crystal optics for second-harmonic generation (r2SCAN+rVV10's bands, shifted to HSE06's gap) gives KGeSiH (P3m1) (wavelength: 2090) a walk-off angle along the optimal phase-matching direction at 2090 nm of 12.1 deg, a birefringence at a wavelength of 2090 nm of 0.768 and a shortest phase-matching SHG output wavelength of 589 nm.